DFT results

Within GFN1-xTB (tight binding), 4H-SiC (P63mc) (-3% uniaxial strain along [0001]) is found to have a strain energy per atom of 14.04 meV atom⁻¹ and a σ_uniaxial (tensile > 0) of -13.37 GPa.
Within r2SCAN+rVV10, SnGe2Sb2Se6 (R3m, No. 160) is found to have an atomic volume of 26 Å^3/atom.
Within r²SCAN, ordered Sb0.5P2.5Ga1.5Al0.5 (R3m, No. 160) is found to have a crystal density of 3.849 g/cc, a mean nearest-neighbour (NN) spacing of 2.385 Å, a lattice parameter along the a axis of 3.861 Å, a c of 51.41 Å and a mean Sb-site bond distance (CN = 4) of 2.758 Å.
Within GGA-PBEsol, orthorhombic cesium lead bromide (Pnma, No. 62) is found to have an electron band mass of 0.60 m0.
Heusler AlCo2V was studied in WC, where its magnetic moment equals 0.5 μB/atom. As measured, AlCo2V (Fm-3m) has a saturation moment per atom of 0.487 μB (Heusler).
Within RPBE, Cu3Au-type SnPd3 is found to have a lowest zone-center optical phonon frequency (negative if imaginary) of 97.50 cm^-1.
Within r²SCAN, MgGeSb2 (Pna21) is found to have an atomic volume of 32 Å^3/atom.
rock-salt hafnium nitride (biaxially strained by -1.5% in the (001) plane, cell otherwise fixed) was studied in GGA-PBEsol, where its mean nearest-neighbour (NN) spacing equals 2.211 Å, its shortest N–neighbor distance in the first coordination shell equals 2.211 Å and its longest N–neighbour distance in the first coordination sphere equals 2.245 Å.
Within r²SCAN, intermetallic LaZn2 (Imma, No. 74) is found to have a DOS within ~0.2 eV of EF of 0.802 states/eV per atom.
Within PET-OMat-S (machine-learned potential), hcp rhodium (+2.4% axial strain in the [11-20] direction) (remark: without LO-TO splitting) is found to have a highest Γ-point phonon frequency of 251 cm^-1.
Within GGA-PBEsol, ordered CoSi0.5Ge0.5 (Pmc21, No. 26) (+0.8% axial strain in the [100] direction) is found to have a DOS within ~0.2 eV of EF of 0.699 states/eV per atom.
intermetallic MoCu5 (Cm, No. 8) was studied in DFT-LDA, where its DOS within ~0.2 eV of EF equals 0.577 states/eV per atom.
Within GGA-PBE, ordered Ga0.75Al0.25As (P3m1, No. 156) (at 2 GPa) is found to have an atomic volume of 23 Å^3/atom.
Within HSE, ordered KSnAs0.5Sb0.5 (P3m1, No. 156) (-2% axial strain in the [1-100] direction) is found to have a computed bandgap energy of 0.6 eV.
Within HSE06@PBE, high-temperature clinoenstatite (magnesium metasilicate) (C2/c, No. 15) is found to have a computed lowest direct bandgap of 6.555 eV. In experiments on MgSiO3 (enstatite, Pbca), the band gap is 8.8 eV (300 K, normal-incidence specular reflectance).
Within DFT-LDA, ReZrS2Te2 (P-6m2, No. 187) is found to have an E_form of -0.7 eV atom⁻¹.